We ran PBEsol on the (110) surface of Cs3BrI2 in P4/mmm (12.5 Å film) and found that its E_vac − E_CBM is 1.4 eV.
When ordered GaP0.5As0.5 (11-20) in P3m1 (thickness t = 3.9 Å) is calculated with PBEsol+D3(BJ), the E_vac − E_CBM is 3.7 eV.
We ran rSCAN on alpha-quartz SiO2 (0001) (thickness t = 7.3 Å) and found that its E_vac − E_CBM is 4.7 eV. When SiO2 (amorphous) is measured, the electron affinity is 0.9 eV (298 K).
We ran PBE0@PBE on an ultrathin sheet of ordered SnSe0.5S1.5 and found that its E_vac − E_CBM is 4.7 eV.